Simulation summary

When PdKCsH6 (F-43m, No. 216) is calculated with LAK, the alloy formation enthalpy from the Fm-3m parent compounds K2PdH6 and Cs2PdH6 is 22.63 meV atom⁻¹.